## one Mo atom on free-standing monolayer 1H-TaS2 with one S vacancy in the upper face
r²SCAN+rVV10 on rev-vdW-DF2 geometries results
remark: not checked against measurements; noisy, as this method makes the sheet falsely magnetic
permeation barrier across the sheet, referenced to the lowest-energy site: 2.41 eV

## single Ti atom on freestanding GaSe monolayer with one Se vacancy in the top Se layer
RPBE on r²SCAN+rVV10 geometries results
remark: not checked against measurements; may not be converged; leaving the opening costs more; a lower state that displaces an atom of the sheet isn't counted
permeation barrier across the sheet, referenced to the lowest-energy site: 1.82 eV

## single Sc atom on freestanding pristine monolayer 1T-PtS₂
HSE06+rVV10 on r²SCAN+rVV10 geometries results
remark: not checked against measurements
permeation barrier across the sheet, referenced to the lowest-energy site: 2.25 eV

## one Ti atom on a free-standing 1H-MoTe₂ sheet with an isolated Mo vacancy
HSE06+rVV10 on r²SCAN+rVV10 geometries results
remark: not checked against measurements; the top is a crossing of two electronic states; leaving the opening costs more
permeation barrier across the sheet, referenced to the lowest-energy site: 5.49 eV

## Mo single atom + V_S(top) in free-standing 1T-PtS₂ monolayer
RPBE on r²SCAN+rVV10 geometries results
remark: not checked against measurements; assumes that the spin changes freely; leaving the opening costs more; a lower state that displaces an atom of the sheet isn't counted
permeation barrier across the sheet, referenced to the lowest-energy site: 2.06 eV

## one Ir atom on a free-standing 1H-TaS₂ sheet with an isolated Ta vacancy
rev-vdW-DF2 results
remark: not checked against measurements; leaving the opening costs more
permeation barrier across the sheet, referenced to the lowest-energy site: 4.44 eV

## Mo single atom + V_S(top) in free-standing 1T-SnS₂ monolayer
RPBE on r²SCAN+rVV10 geometries results
remark: not checked against measurements; the highest hop lies on one face, not in the crossing
permeation barrier across the sheet, referenced to the lowest-energy site: 2.95 eV

## one Hf atom on an ideal, vacancy-free hexagonal bilayer SiO₂ film (free-standing)
RPBE on r²SCAN+rVV10 geometries results
remark: not checked against measurements; assumes that the spin changes freely; a lower state that displaces an atom of the sheet isn't counted
permeation barrier across the sheet, referenced to the lowest-energy site: 1.99 eV

## single Ir atom on freestanding pristine monolayer 1T-PtSe₂
rev-vdW-DF2 on r²SCAN+rVV10 geometries results
remark: not checked against measurements; may not be converged; a lower state that displaces an atom of the sheet isn't counted
permeation barrier across the sheet, referenced to the lowest-energy site: 1.45 eV

## one V atom on a free-standing 1H-MoS₂ sheet with an isolated Mo vacancy
RPBE on r²SCAN+rVV10 geometries results
remark: not checked against measurements; leaving the opening costs more
permeation barrier across the sheet, referenced to the lowest-energy site: 5.83 eV

## one Sb atom on free-standing monolayer 1H-MoS2 with one Mo vacancy
r²SCAN+rVV10 results
remark: not checked against measurements; assumes that the spin changes freely; leaving the opening costs more
permeation barrier across the sheet, referenced to the lowest-energy site: 2.56 eV

## single Fe atom on freestanding pristine monolayer 1T-PtS₂
HSE06+rVV10 on r²SCAN+rVV10 geometries results
remark: not checked against measurements; assumes that the spin changes freely
permeation barrier across the sheet, referenced to the lowest-energy site: 1.96 eV

## single Fe atom on freestanding GaS monolayer with one S vacancy in the top S layer
r²SCAN+rVV10 results
remark: not checked against measurements; leaving the opening costs more
permeation barrier across the sheet, referenced to the lowest-energy site: 3.02 eV

## one W atom on free-standing monolayer 1T-TiS2 with one S vacancy in the upper face
HSE06+rVV10 on r²SCAN+rVV10 geometries results
remark: not checked against measurements; a lower path may be missing; the highest hop lies on one face, not in the crossing
permeation barrier across the sheet, referenced to the lowest-energy site: 2.64 eV

## Au adatom on free-standing 1H-MoS₂ monolayer with a MoS_3 vacancy cut from the upper face, one Mo removed with three of its S neighbours
HSE06+rVV10 on r²SCAN+rVV10 geometries results
remark: not checked against measurements; leaving the opening costs more
permeation barrier across the sheet, referenced to the lowest-energy site: 0.66 eV

## isolated Zr atom on free-standing monolayer 1H-MoS₂ containing a tilt grain boundary of misorientation angle 21.8° made of 5- and 7-membered rings with S-S homoelemental bonds
r²SCAN+rVV10 results
remark: not checked against measurements; leaving the opening costs more
permeation barrier across the sheet, referenced to the lowest-energy site: 1.73 eV